formula	symmetry	theory	remark	result
rhombohedral TiZrBa2S6	R-3m	r2SCAN with spin–orbit coupling	The undoped crystal's own electrons and holes change the coefficient by 10 μV/K or more up to 10¹⁸ per cm³ at 300 K, up to 10¹⁹ at 600 K and up to 10²⁰ at 900 K, and the second set's often at heavier doping and lower temperature too. Those values, of which some even have their sign reversed, hang on the gap, and on giving electrons and holes the same relaxation time. r2SCAN usually makes a gap too narrow. HSE06 gives these bands a gap of 0.64 eV	intrinsic carrier concentration n_i at T = 300 K 3e+17 cm^-3; intrinsic carrier concentration n_i at T = 600 K 5.5e+18 cm^-3; intrinsic carrier concentration n_i at T = 900 K 2.3e+19 cm^-3
Nb3S5	P1	HSE06 with spin–orbit coupling	-	intrinsic carrier concentration n_i at T = 300 K 4.5e+19 cm^-3; intrinsic carrier concentration n_i at T = 600 K 9.6e+19 cm^-3; intrinsic carrier concentration n_i at T = 900 K 1.7e+20 cm^-3
cubic Cd3HgTe4	P-43m	r2SCAN with spin–orbit coupling	The undoped crystal's own electrons and holes change the coefficient by 10 μV/K or more up to 10¹⁸ per cm³ at 600 K and up to 10¹⁹ at 900 K, and the second set's often at heavier doping and lower temperature too. Those values, of which some even have their sign reversed, hang on the gap, and on giving electrons and holes the same relaxation time. r2SCAN usually makes a gap too narrow. HSE06 gives these bands a gap of 0.82 eV	intrinsic carrier concentration n_i at T = 300 K 1.9e+14 cm^-3; intrinsic carrier concentration n_i at T = 600 K 6.7e+16 cm^-3; intrinsic carrier concentration n_i at T = 900 K 6.6e+17 cm^-3
In7GeIrO8	F-43m	HSE06 with spin–orbit coupling	-	intrinsic carrier concentration n_i at T = 900 K 4.3e+16 cm^-3